Computed values

We ran DFT (PBEsol) on AsS₂SnY₄ (No. 10) and found that its lowest zone-centre optic mode frequency (negative when imaginary) is 85.61 cm-1.